[r2SCAN] FeSiY in Pnma, no. 62: maximum magnetic moment on an individual atom = 2.63 Bohr magnetons, net magnetization = 0.00 T, absolute value of the spin polarization at EF = 0.00 %
[r²SCAN+rVV10] Mn2CrSbS6 in C2/m: formation energy from the elements = -0.74 eV atom⁻¹
[r²SCAN+rVV10] Ag₄Cr₅Se₁₆V₃ in P2/m, no. 10: mass per unit volume = 5.82 g/cm³, energy relative to the most stable decomposition products = 22 meV per atom, E_coh per atom = 3.86 eV atom⁻¹, D(EF) = 0.41 per eV per atom
[HSE06] CoO₄Sr₂ in P2₁/c, no. 14: computed smallest valence-to-conduction band separation at the same k-point = 3.03 eV
[r²SCAN+D4] Bi₂O₆TiZn in P1, no. 1: bulk modulus B0 = 53 GPa
[r2SCAN] Br₂Ge in Fd3̄m, no. 227: bulk modulus B0 = 16 GPa
[HSE06] GeMn₄Se₂ in P3̄m1, no. 164: computed band-gap energy = 1.43 eV
[r²SCAN+U] CuO₃V in Im3̄, no. 204: formation energy from the elements = -1.74 eV atom⁻¹
[r2SCAN] NiPd₈Sr₃ in R3m, no. 160: bulk modulus B0 = 100 GPa
[r²SCAN+rVV10] Al₂F₄Se in Amm2, no. 38: magnetic moment = 0.00 Bohr magnetons per atom
[r2SCAN] CrNb₅O₆ in P4/mmm, no. 123: computed band-gap energy = 0.00 eV
[r2SCAN] Ge₃LuSc₂V₃ in Immm, no. 71: mass per unit volume = 6.43 g/cm³, energy relative to the most stable decomposition products = 3 meV per atom, E_coh per atom = 4.92 eV atom⁻¹, D(EF) = 0.41 per eV per atom